Crystal; Case; Functional; Remark; Shortest Mg-Cu distance [Å]; Shortest Mg-Al distance [Å]; Bader charge of the Mg solute [e]; Expansion normal to the boundary, relative to the clean one [Å]
Mg substituted for Al at the (211) twin boundary of the θ phase CuAl₂; segregant areal density 1.36 nm^-2; r²SCAN; may include another fault beside the boundary; 2.60; 2.75; 1.60; 0.04